Calculated properties

We ran r²SCAN on HSE06 geometries on a Sn-vacancy complex (VSi–SnSi) in diamond cubic Si (space group Fd-3m) (charge -1, spin 1/2, about C2h symmetry, nucleus: Si with 3 Si at 2.34 to 2.40 Å and 1 Sn at 2.81 Å, 3.8 Å from the atom with the most spin, mean of 2 alike) (remark: sensitive to the k-mesh) and found that its spin density integrated over the atom's Voronoi cell is -0.048 electrons.
We ran rev-vdW-DF2 on CH2CH* dissociation to C2H2* + H* at the (211) surface of rhodium (remark: not checked against measurements) and found that its ΔE_rxn (species adsorbed separately) is -0.49 eV.
When a Zn atom (neighbours O at 1.90, 2.00, 2.02 and 2.11 Å; H at 1.78 Å; nearest metal Ga at 2.83 Å; 1.78 Å from the defect) at interstitial H (charge 0; as H on metal; nearest metals Zn at 1.8 Å, Zn at 1.8 Å, Zn at 2.5 Å, Zn at 2.6 Å and Ga at 2.8 Å) in a-InGaZnO4 at a low density of 5.53 g/cm³ is calculated with r2SCAN (remark: a learned potential made the glass; the structure isn't a minimum in HSE06; the isotropic part lacks core polarization; this form is never the stable one in HSE06), the zinc-67 isotropic hyperfine constant is -55.0 MHz, the smallest-magnitude principal component of the zinc-67 hyperfine interaction is -37.3 MHz, the principal ⁶⁷Zn hyperfine coupling constant of intermediate magnitude is -57.2 MHz and the ⁶⁷Zn hyperfine principal value (largest in magnitude) is -70.6 MHz.
We ran r²SCAN+rVV10//rev-vdW-DF2 on SiH3 adsorbed on Ru(0001) precovered with 11.8 O per nm² (1.02 nm² cell) (remark: the same calculation in rev-vdW-DF2 missed its lab check on clean surfaces) and found that its formation energy with SiH4(g) and H2(g) as reference states is -1.09 eV and its weakening of adsorption relative to the clean surface (positive if weaker) is 1.89 eV.
We ran RPBE on rescaled PBEsol geometries on the (243) surface of Al (space group Fm-3m) (unreconstructed, vicinal to (111)) (remark: not checked against measurements) and found that its vacuum work function is 4.07 eV. As measured, Al (Fm-3m) has a work function of 4.28 eV (clean metal electrode).
When the reaction AlH(Cp)* → Al(Cp)* + H* on Al-terminated RuAl(100) is calculated with harmonic transition-state theory on RPBE//rev-vdW-DF2, the log10 of the forward rate constant in s⁻¹ at 200 °C is 10.9, the log10 of the forward rate constant in s⁻¹ at 300 °C is 11.4, the log10 of the forward rate constant in s⁻¹ at 400 °C is 11.7 and the log10 of the reverse rate constant in s⁻¹ at 300 °C, per site at unit coverages is 12.5.
When MoO2I2* dissociation to MoOI2* + O* at the (111) surface of molybdenum is calculated with harmonic transition-state theory on RPBE//rev-vdW-DF2 (remark: a bond is so stretched that an adsorbate may be little more than its pieces; it probably has a faster way to split), the log10 of the forward rate constant in s⁻¹ at 200 °C is 7.8, the log10 of the forward rate constant in s⁻¹ at 300 °C is 8.7 and the log10 of the forward rate constant in s⁻¹ at 400 °C is 9.4.
When hydroxylated α-Al2O3(0001) (15.3 bridging OH per nm²) with adsorbed HfCl4 (0.73 intact molecules per nm²) is calculated with r²SCAN+rVV10 in VASP (remark: not checked against measurements), the adsorption energy E_ads (negative = exothermic) is -2.70 eV.
We ran DD-r²SCAN on Rh replacing Zr (RhZr) in m-O2Zr (M_tot = 0 μ_B at q = -1, M_tot = 1 μ_B at q = -2) (remark: one charge is never the lowest (negative U); the host also self-traps holes; such barriers missed their lab check, and real ones can be far lower) and found that its classical activation energy for hole capture at charge -2, from the CC diagram is 2.08 eV and its Marcus barrier height for hole trapping at the defect with charge -2 is 1.65 eV.
When the aqueous conversion of [Bi(C2H3N3)(OH)(H2O)6]²⁺ (dodecahedral, singlet, ligand bound by 1 ring N, protonated at ring N) to [Bi(C2H3N3)(OH)(H2O)4]²⁺ (pentagonal pyramidal, singlet, ligand bound by 1 ring N, protonated at ring N) (balanced by liquid water; ligand, in any protonation state: 1,2,4-triazole) is calculated with ωB97M-V/SMD//B3LYP-D4 with 12 explicit outer waters and a learned potential's vibrations (remark: not checked against measurements; unsure by about 10 kJ/mol), the standard free energy change ΔG° at 25 °C is 3.0 kJ/mol.
When the gas-phase ligand exchange Al(CH3)2Cl + AlH3 → AlH(CH3)Cl + AlH2(CH3) is calculated with r²SCAN-D4//ωB97X-D3(BJ) (remark: not checked against measurements), the ΔH_r(T = 298 K) is 3.6 kJ/mol.
When wurtzite Al0.67Sc0.33N alloyed with Mg at 2.08% of the metal sites and O at 2.08% of the non-metal sites (fully relaxed Al31Sc16MgN47O supercell, one special quasi-random structure) is calculated with PBEsol (remark: the same calculation in r2SCAN+rVV10 missed its lab check), the piezoelectric coupling coefficient k_t^2 is 26.8 %.
When AsCuSiZr (space group P4/nmm) (cell and coordinates from the r²SCAN meta-GGA) is calculated with PBEsol, the Fermi velocity averaged over the Fermi surface is 6.48 ×10⁵ m/s.
We ran RPBE on rescaled rev-vdW-DF2 geometries on the θ-CuAl2(001) slab with one Zn atom substituted at the Cu site 1.0 Å below its Al-terminated surface (remark: the same calculation in rev-vdW-DF2 missed its lab check on pure metals) and found that its E_f(Zn_Cu) with respect to solid Zn and Cu is 0.50 eV and its E_seg (vs. equivalent site 3.5 Å deep, negative when this site is preferred) is -0.15 eV.
When an O atom (bonded to 1 Ga and 2 Zn; 3.19 Å from the defect) at interstitial H (charge +1; as a hydroxyl; nearest metals Zn at 2.2 Å, Ga at 2.4 Å, Zn at 2.4 Å, In at 2.6 Å and In at 2.8 Å) in amorphous oxide with a metal composition of In:Ga:Zn = 2:1:1 is calculated with HSE06 on r²SCAN geometries (remark: such values missed their lab check; a learned potential made the glass; the sign means little, as η is near 1), the oxygen-17 quadrupolar coupling C_Q is 4.68 MHz.
We ran HSE06 on defect complex V_O + 2 H near the heterointerface of an amorphous Al2O3 film on amorphous InGaZnO4 (at a depth of 0.7 Å in amorphous InGaZnO4 from interface 2) (remark: one site in one model; the passivant doesn't stay bonded at the defect; its depth differs with its charge) and found that its net magnetic moment (spin only) in charge state +4 is 0.00 μB.
When C replacing O (CO) in rutile GeO2 (space group P42/mnm) is calculated with r2SCAN, the Bader charge of the C atom in charge state 0 is -0.90 e and the Bader charge of the C atom in charge state -1 is -1.24 e.
When F trapped at a vacancy of Zr in ZrN (space group Fm-3m) is calculated with r²SCAN+rVV10 on rescaled r²SCAN geometries (remark: not checked against measurements), the log10 of the vacancy concentration per host atom required to trap 50% of the F at 100 °C is -20.7, the log10 of the vacancy concentration per host atom required to trap 50% of the F at 400 °C is -12.0 and the log10 of the vacancy concentration per host atom required to trap 50% of the F at 800 °C is -8.0.
When Au adatom on a free-standing InSe monolayer containing a single top-layer Se vacancy (at the saddle point for penetration through the sheet) is calculated with r²SCAN+rVV10, the deformation energy of the sheet is 0.28 eV.
We ran PBEsol on rescaled r²SCAN geometries on Cl at an interstitial site (Cl_i) in Al3Ti (space group I4/mmm) (lowest-energy site, Cl coordinated by 3 Al and 2 Ti, host Al pushed off lattice sites, Cl from HCl with H2 released) (remark: not checked against measurements) and found that its energy of solution ΔE_sol (ZPE not included) is 4.15 eV and its heat of solution with the ZPE correction calculated in r2SCAN is 4.16 eV.
When the gas-phase reaction SiCl3(CH2CH2CH3) + Si(OH)3(Si(OH)3) → Si(OH)3(SiCl2(CH2CH2CH3)) + SiCl(OH)3 (second reactant: a molecular model of an oxygen vacancy, which is an Si-Si bond; surface modeled: silica) is calculated with ωB97X-D3(BJ), the Si-Si distance (new bond in the first product) is 2.32 Å, the Si-Si Mayer bond order (new bond in the first product) is 0.88, the first-product Hirshfeld net charge on the reaction-site Si is 0.27 e, the r(Si–Cl) for the bond formed in the second product is 2.06 Å, the Mayer bond index for the Si-Cl bond formed in the second product is 1.13 and the Hirshfeld charge on Si in the second product is 0.52 e.
When the aqueous etch step in which HF2⁻ breaks the Si-O bond of the Si(CH3)3-OSi(OH)3 cluster (a model for a silylated oxide or low-k layer) (microsolvated by 3 extra waters, 1 mol/L etchant, associative route) is calculated with r²SCAN-D4/SMD//B3LYP-D4 (remark: this method missed its lab check; the change with temperature is unreliable), the log10 of the reaction rate per bond in 1/s from the Eyring equation at 80 °C with 1 M etchant is -0.6.
When O vacancy in the vicinity of the a-InGaZnO4/a-SiO2 interface (6.3 Å into the amorphous InGaZnO4 from interface 2, total charge 0, reaction: the O vacancy + H2 → 2 H on its cations) is calculated with r²SCAN+rVV10 (remark: one path at one site in one model; the products have a lower arrangement; not checked against measurements), the E_FS relative to neutral site + H2(g) is 0.44 eV.
When the gas-phase dissociative ionization e⁻ + iPrNH2 → iPr⁺ + NH2 + 2 e⁻ (parent molecule: isopropylamine) is calculated with ωB97M-V//ωB97X-D3(BJ), the thermodynamic threshold energy at 0 K is 10.84 eV.
We ran r²SCAN + one-dimensional multiphonon theory with HSE06 coupling on a Ga antisite on the N site (GaN) in hexagonal GaN (spin state with total moment 1 μB for defect charge +3 and 2 μB for defect charge +2, metastable form of the defect at charge +2) (remark: one charge is never the lowest (negative U); a lower electronic state was found; one vibration describes it poorly; the carrier changes its orbital on the way; the repulsion is overstated; such values missed their lab check badly, and real capture can be far faster) and found that its hole capture cross-section σ_p at 300 K via direct multiphonon emission, defect charge q = +2 before capture is 4.3e-19 cm².
When the NH2⁺ + MoOCl + 2e⁻ fragmentation channel of gas-phase MoOCl(NH2) under electron impact is calculated with B2GP-PLYP-D3(BJ)//ωB97X-D3(BJ) (remark: not checked against measurements; a ground state's spin is unsure), the thermodynamic threshold energy at 0 K is 14.82 eV.
We ran scalar-relativistic PBE0 on a two-atom system of uncharged Mo and Pb in free space (lowest-energy state found, zero impact parameter, as a function of c.m. collision energy) (remark: not checked against measurements; lacks spin-orbit coupling, which matters here) and found that its minimum interatomic separation R_min in a collision at 1 eV is 2.150 Å, its minimum interatomic separation R_min in a collision at 3 eV is 2.022 Å, its minimum interatomic separation R_min in a collision at 10 eV is 1.809 Å, its minimum interatomic separation R_min in a collision at 30 eV is 1.566 Å and its minimum interatomic separation R_min in a collision at 100 eV is 1.260 Å.
When a slab model of the tetragonal Hf0.5Zr0.5O2 (101) surface (P42/nmc, free-standing, 5 cation layers) (indexed on a 3.6 × 3.6 × 5.2 Å cell, Hf and Zr in alternate planes, with 1 × (3 O replaced by 2 N) on each face per 45 Å² cell) is calculated with r²SCAN+rVV10 (remark: not checked against measurements; it may have no barrier to the lower form; only metastable), the average Bader charge per cation in cation layer 1 from the higher-E_vac surface is 2.56 e, the average Bader charge per cation in cation layer 2 from the higher-E_vac surface is 2.66 e, the average Bader charge per cation in cation layer 3 from the higher-E_vac surface is 2.68 e, the average Bader charge per cation in cation layer 4 from the higher-E_vac surface is 2.65 e and the average Bader charge per cation in cation layer 5 from the higher-E_vac surface is 2.56 e.
We ran r²SCAN+rVV10 on a SrMoO3/t-PbZr0.5Ti0.5O3 (P4mm)/SrMoO3 (001) junction with MoO2-terminated electrodes at zero bias (short circuit) (17 cation planes thick, ending in PbO, ordered alloy, cubic perovskite SrMoO3 strained to fit the film, abrupt single-domain model, at the interface that the polarization points toward) (remark: not checked against measurements) and found that its film–electrode spacing, measured from the outermost cations to the first electrode plane is 1.75 Å, its buckling of the first electrode layer is 0.06 Å, its net Bader charge on the half of the electrode adjacent to the interface is -1.94 e/nm², its avg. Bader charge, outermost film O is -1.26 e and its maximum height of the film's O atoms above its outermost cation plane is -0.29 Å.
When the gas-phase addition reaction of MoO2Br2 with H2O giving MoO(OH)2Br2 is calculated with r²SCAN-D4//ωB97X-D3(BJ) (remark: not checked against measurements), the ΔH_r(T = 298 K) is -9.3 kJ/mol.
We ran CCSD(T)//ωB97X-D3(BJ) on the gas-phase dissociative electron attachment e⁻ + Hdmap → dmap⁻ + H (parent molecule: 1-dimethylamino-2-propanol, dmap: 1-dimethylamino-2-propoxyl radical) (remark: not checked against measurements) and found that its thermodynamic threshold energy at 0 K is 2.61 eV.
We ran PBEsol on (Mg, Si)-codoped w-AlN with Mg on 8.33% and Si on 8.33% of cation sites ((0001)-oriented film at -1% biaxial strain, single Al40Mg4Si4N48 special quasirandom structure) (remark: the same calculation in r2SCAN+rVV10 missed its lab check) and found that its piezoelectric coupling coefficient k_t^2 is 5.7 %.